Simulation summary

binary-encounter-Bethe (BEB) theory on Hartree-Fock orbitals with an ωB97M-V threshold gives gaseous SnFCl3 (name: trichlorofluorotin) (remark: not checked against measurements) a 200 eV total electron ionisation (EI) cross-section of 9.51 Å², a 500 eV total electron ionisation (EI) cross-section of 5.60 Å² and a 1000 eV total electron ionisation (EI) cross-section of 3.40 Å².
binary-encounter-Bethe (BEB) theory on Hartree-Fock orbitals with an ωB97M-V threshold predicts that gaseous RuF6 (name: ruthenium hexafluoride) (remark: not checked against measurements; its ionization threshold is unsure; Hartree-Fock's electronic state may differ from DFT's) has a 200 eV total electron ionisation (EI) cross-section of 8.31 Å², a 500 eV total electron ionisation (EI) cross-section of 5.74 Å² and a 1000 eV total electron ionisation (EI) cross-section of 3.72 Å².
binary-encounter-Bethe (BEB) theory on Hartree-Fock orbitals with an ωB97M-V threshold gives gaseous CF2ClCF2Cl (name: 1,2-dichlorotetrafluoroethane) (remark: not checked against measurements) a 200 eV total electron ionisation (EI) cross-section of 10.2 Å², a 500 eV total electron ionisation (EI) cross-section of 6.50 Å² and a 1000 eV total electron ionisation (EI) cross-section of 4.08 Å².
binary-encounter-Bethe (BEB) theory on Hartree-Fock orbitals with an ωB97M-V threshold gives gaseous MoF4Cl2 (name: dichlorotetrafluoromolybdenum) (remark: not checked against measurements; Hartree-Fock's electronic state may differ from DFT's) a 200 eV total electron ionisation (EI) cross-section of 10.8 Å², a 500 eV total electron ionisation (EI) cross-section of 6.87 Å² and a 1000 eV total electron ionisation (EI) cross-section of 4.31 Å².
binary-encounter-Bethe (BEB) theory on Hartree-Fock orbitals with an ωB97M-V threshold predicts that gaseous RuOF4 (name: tetrafluorooxoruthenium) (remark: not checked against measurements; its ionization threshold is unsure; Hartree-Fock's electronic state may differ from DFT's) has a 200 eV total electron ionisation (EI) cross-section of 7.80 Å², a 500 eV total electron ionisation (EI) cross-section of 5.30 Å² and a 1000 eV total electron ionisation (EI) cross-section of 3.42 Å².
binary-encounter-Bethe (BEB) theory on Hartree-Fock orbitals with an ωB97M-V threshold predicts that gaseous SiH4 (name: silane) (remark: not checked against measurements) has a 200 eV total electron ionisation (EI) cross-section of 3.47 Å², a 500 eV total electron ionisation (EI) cross-section of 1.91 Å² and a 1000 eV total electron ionisation (EI) cross-section of 1.13 Å².
binary-encounter-Bethe (BEB) theory on Hartree-Fock orbitals with an ωB97M-V threshold gives gaseous c-C3F6O (name: hexafluoropropylene oxide) (remark: not checked against measurements) a 200 eV total electron ionisation (EI) cross-section of 9.72 Å², a 500 eV total electron ionisation (EI) cross-section of 6.61 Å² and a 1000 eV total electron ionisation (EI) cross-section of 4.26 Å².
binary-encounter-Bethe (BEB) theory on Hartree-Fock orbitals with an ωB97M-V threshold gives gaseous CF3OH (name: trifluoromethanol) (remark: not checked against measurements) a 200 eV total electron ionisation (EI) cross-section of 5.43 Å², a 500 eV total electron ionisation (EI) cross-section of 3.67 Å² and a 1000 eV total electron ionisation (EI) cross-section of 2.36 Å².
binary-encounter-Bethe (BEB) theory on Hartree-Fock orbitals with an ωB97M-V threshold predicts that gaseous (CF3)2CHOH (name: hexafluoroisopropanol) (remark: not checked against measurements) has a 200 eV total electron ionisation (EI) cross-section of 10.6 Å², a 500 eV total electron ionisation (EI) cross-section of 7.11 Å² and a 1000 eV total electron ionisation (EI) cross-section of 4.56 Å².
binary-encounter-Bethe (BEB) theory on Hartree-Fock orbitals with an ωB97M-V threshold gives gaseous WF5Cl (name: chloropentafluorotungsten) (remark: not checked against measurements; Hartree-Fock's electronic state may differ from DFT's) a 200 eV total electron ionisation (EI) cross-section of 9.39 Å², a 500 eV total electron ionisation (EI) cross-section of 6.19 Å² and a 1000 eV total electron ionisation (EI) cross-section of 3.94 Å².
binary-encounter-Bethe (BEB) theory on Hartree-Fock orbitals with an ωB97M-V threshold gives gaseous AlHF2 (name: difluorohydridoaluminium) (remark: not checked against measurements) a 200 eV total electron ionisation (EI) cross-section of 3.96 Å², a 500 eV total electron ionisation (EI) cross-section of 2.54 Å² and a 1000 eV total electron ionisation (EI) cross-section of 1.60 Å².
binary-encounter-Bethe (BEB) theory on Hartree-Fock orbitals with an ωB97M-V threshold gives gaseous CN (name: cyano radical) (remark: not checked against measurements) a 200 eV total electron ionisation (EI) cross-section of 2.48 Å², a 500 eV total electron ionisation (EI) cross-section of 1.51 Å² and a 1000 eV total electron ionisation (EI) cross-section of 0.929 Å².